DFT results

HfZrO4 (Pc), Al on Hf's site, net spin 1 μB at charge 0 and 0 μB at charge -1 by DD-r²SCAN (remark: the same atoms are lower as another defect) → charge-state transition level (0/-) referenced to the VBM 1.48 eV, charge-state transition level (0/-) under the CBM 4.85 eV
the reaction CH3F* → CH3* + F* on Al/Cu-terminated η2-CuAl(001) (axes b < c < a) by r²SCAN+rVV10//rev-vdW-DF2 (remark: the same calculation in rev-vdW-DF2 missed its lab check) → activation energy (Ea) relative to the adsorbed reactant state 0.44 eV, Ea,app (from the gas-phase reactant) -0.02 eV
non-crystalline InGaZnO4, reaction In-O + HBr → In-Br + H-O of one molecule with one In-O bond, at a 2.07 Å bond chosen for low product energy, attacked In: 6 O, leaving O: 1 Ga + 2 In at 98° and 159° to the bond by PBE0-D3(BJ) on r²SCAN+rVV10 geometries (remark: a learned potential made the glass; the molecule falls apart with no barrier) → calculated supercell band gap at Γ in the product state 3.46 eV
polar orthorhombic (Pca21) ZrO2 with Ce on 6.25% of the cation sites, clamped to the polar phase's (001) plane at +2% biaxial strain, in its own lowest orientation, one quasi-random Zr30Ce2O64 cell by HSE06 on r²SCAN+rVV10 geometries (remark: not checked against measurements) → energy referenced to the polar Pca21 film -12.4 meV per formula unit